{"formula": "Sc+Nb co-substituted HfO2 with the tetragonal P42/nmc structure (cation-site fractions: 6.25% Sc, 6.25% Nb)", "case": "stress-free, Hf28Sc2Nb2O64 SQS supercell, one configuration", "xc": "r2SCAN+rVV10", "effective coordination number of scandium": 6.2, "mean bond length at Sc sites [Å]": 2.148, "effective coordination number of hafnium": 6.6, "mean bond length at Hf sites [Å]": 2.131, "effective coordination number of niobium": 4.6, "mean bond length at Nb sites [Å]": 1.937}
{"formula": "wz-GaN with a cation-site Sc concentration of 58.3%", "case": "stress-free, Sc28Ga20N48 SQS supercell, one configuration", "xc": "r2SCAN+rVV10", "effective coordination number of scandium": 4.1, "mean bond length at Sc sites [Å]": 2.103, "effective coordination number of gallium": 4.0, "mean bond length at Ga sites [Å]": 1.972, "effective coordination number of nitrogen": 3.9, "mean bond length at N sites [Å]": 2.039}
{"formula": "rutile TiO2 with 2 Sc_Ti and 1 V_O per 8-f.u. cell", "case": "Imm2 configuration, lowest in energy of those found, (001) film with biaxial strain η = -2%", "xc": "r2SCAN+rVV10", "remark": "not checked against measurements", "Sc effective coordination number": 6, "maximum atomic displacement of Sc relative to its ideal position [Å]": 0.08, "maximum atomic displacement of O relative to its ideal position [Å]": 0.17}
{"formula": "scandium-doped tetragonal Hf0.5Zr0.5O2 (space group P42/nmc) with Sc on 6.25% of its cation sites and compensating vacancies on 1.56% of its O sites", "case": "epitaxial constraint: polar phase (001), biaxial strain 0%, orientation of lowest energy for this phase, 1 SQS, Hf15Zr15Sc2O63", "xc": "r2SCAN+rVV10", "effective coordination number of scandium": 6.1, "mean bond length at Sc sites [Å]": 2.145, "effective coordination number of hafnium": 6.4, "mean bond length at Hf sites [Å]": 2.128, "effective coordination number of zirconium": 6.5, "mean bond length at Zr sites [Å]": 2.152}